Formula	Symmetry	Theory	Excess of the least direct gap over the band gap by HSE06 with spin-orbit coupling [eV]	Narrowing of HSE06's band gap by spin-orbit coupling [eV]
Rb2PbS3	No. 12	HSE06 with spin-orbit coupling	0.00	-0.01
BeTe	No. 136	HSE06 with spin-orbit coupling	0.26	0.31
ordered Ge0.25Si0.75	No. 115	HSE06 with spin-orbit coupling	0.28	0.04
Cd4TeSe3	P-43m	HSE06 with spin-orbit coupling	0.00	0.19